First-principles data

Task: estimate the r2SCAN with HSE06 band edges result for the N(O) defect in B3 Ca4 K1 O9 [Ama2] (Wyck. 8c, x/a = 0.03, y/b = 0.4, z/c = 0.29).
Answer: emission FWHM at 300 K for electron capture in charge state 0 0.78 eV